When Ba2FeNPt (P4/mmm) (at 4 GPa) is calculated with HSE06, the calculated band gap is 0.00 eV. We ran rev-vdW-DF2 on TaTiPtSe6 (Cm) (at 1 GPa) and found that its calculated band gap is 0.00 eV. We ran HSE06 on In3N4Sc (P-43m) and found that its calculated band gap is 2.09 eV. We ran HSE06+D3(BJ) on C16H11ClO (P1) (-1% biaxial strain in the (001) plane) and found that its calculated band gap is 3.04 eV. We ran WC on AlMnPt2 (Cmmm) (+1% biaxial strain in the (010) plane) (remark: not the ground state) and found that its calculated band gap is 0.00 eV. We ran PBEsol on Ir4Mn (C2/m) (at 4 GPa) and found that its calculated band gap is 0.00 eV. We ran r²SCAN on Ba2PdS (P4/mmm) (remark: doubtful: the gap is so narrow that the bands may be crossed or inverted) and found that its calculated band gap is 0.13 eV. When GeMn2 (P63/mmc) (-2% uniaxial strain along [0001]) is calculated with mBEEF, the calculated band gap is 0.00 eV. We ran PBEsol on Ba3Ga2Ge2 (Immm) (+2.4% biaxial strain in the (001) plane, other dimensions held) and found that its calculated band gap is 0.00 eV. We ran HSE06 on C2P2Te3 (Pnma) and found that its calculated band gap is 0.59 eV. We ran HSE06 on Ba3O5Pb (P-43m) and found that its calculated band gap is 1.89 eV. When Hf2S2Se4V (P-3m1) (+1.6% uniaxial strain along [0001], other dimensions held) is calculated with HSE06+D3(BJ) (remark: doubtful), the calculated band gap is 0.50 eV. When AgINi2O6 (R3) is calculated with HSE06 (remark: not the ground state), the calculated band gap is 2.12 eV. We ran HSE06 on antifluorite magnesium germanide (+1% uniaxial strain along [001]) and found that its calculated band gap is 0.50 eV. Experimentally, unstrained Mg2Ge (Fm-3m) has a band gap of 0.55 eV (polycrystal, thermal gap, extrapolated to 0 K). We ran HISS on Sc4SbTe4 (C2/m) (-2% uniaxial strain along [001]) and found that its calculated band gap is 0.00 eV. When PNO2F6 (C2/m) (-2% biaxial strain in the (001) plane) is calculated with HSE06+D3, the calculated band gap is 5.76 eV.